r2SCAN on HSE06 geometries run on HfSiO4 [I41/amd], F on O's site next to Si on Hf's site, charge +2, spin 1/2, about C1 symmetry, nucleus: O with 2 Si at 1.71 to 1.77 Å and 1 Hf at 2.56 Å, 2.64 Å from the atom with the most spin (remark: in a test radical the isotropic part was over 25% off the all-electron value) finished: Fermi contact hyperfine coupling a_iso of ¹⁷O = -11.0 MHz, ¹⁷O dipolar hyperfine coupling T (A∥ = a_iso + 2T) = -5.15 MHz
r2SCAN on HSE06 geometries run on beta-gallia [C2/m, monoclinic], Al_Ga–Fe_Ga, charge +1, spin 2, on the Ga site with 6 O at a mean 2.00 Å and the Ga site with 6 O at a mean 2.00 Å, about C1 symmetry, nucleus: O with 1 Fe at 1.86 Å and 2 Ga at 1.88 to 1.89 Å, 1.86 Å from the atom with the most spin (remark: the ground state is unsure) finished: eQV_zz/h at the ¹⁷O nucleus = 6.29 MHz, local spin population from Voronoi analysis = 0.072 electrons
HSE06 run on N on O's site near the interface of amorphous Al2O3 on amorphous InGaZn4O7, 6.4 Å into the amorphous InGaZn4O7 from interface 1 (remark: one site in one model; a metastable level; includes a wider rearrangement of the stack; this method missed its lab check) finished: ε(+4/+3) − E_VBM, a-InGaZn4O7 = 1.19 eV
r2SCAN-D4/SMD//B3LYP-D4 run on the aqueous cleavage of the Si-Ge bond of SiH(GeH3)(OH)-GeH3 (a cluster model of SiGe) by water (helped by H3PO4), 3 further explicit waters, etchant at 1 mol/L, direct path with no adduct (remark: this method missed its lab check; the change with temperature is unreliable; ωB97M-V's barriers for Ge and SiGe are far above those from measured etch rates) finished: common logarithm of the transition-state theory (TST) rate per bond per second in 1 molar etchant at 80 °C = -2.3, common logarithm of the transition-state theory (TST) rate per bond per second in 1 molar etchant at 160 °C = -1.5